Computed values

At the DFT-PBEsol level, NaPS2 in Cc, #9 shows a bulk modulus of 19 GPa.
At the PET-OMat-S (machine-learned potential) level, CoPd8 in I4/mmm, #139 shows a bulk modulus of 158 GPa.
According to MACE-MPA-0 (machine-learned potential), Cs2Li4BiSb in Pmm2 has a bulk modulus of 17 GPa.
According to PET-OMat-S+D3(BJ) (machine-learned potential), LiSr2AgO4 in P4/mmm, #123 has a bulk modulus of 92 GPa.
According to PET-OMat-S (machine-learned potential), SrPdCd4 in P-6m2, #187 has a bulk modulus of 51 GPa.
According to PET-OMat-S (machine-learned potential), Lu3C in Immm, #71 has a bulk modulus of 61 GPa.
According to PET-OMAD-S (machine-learned potential), Ga4S4TeSe in Imm2, #44 has a bulk modulus of 27 GPa.
At the PET-OMAD-S (machine-learned potential) level, alpha-Rh2As shows a bulk modulus of 192 GPa.